At the HSE06 level, orthorhombic InGaP₂S₈ (P222) shows a calculated electronic band gap of 3.64 eV. According to r2SCAN, NaPtIO6 (P-31c) has a calculated electronic band gap of 2.60 eV.